Computed values

* TiCl$_4$ on Al$_3$Ti(110) with Al termination and an H precoverage of 17.1 per nm², in-plane cell area 1.4 nm²: rev-vdW-DF2 (remark: an adsorbed state may be short-lived; the search may have missed a lower arrangement of the layer) shortest bond from adsorbate Ti to surface Al 3.07 Å, shortest bond from adsorbate Cl to surface Al 2.35 Å, longest Ti-Cl bond length within the adsorbate 2.49 Å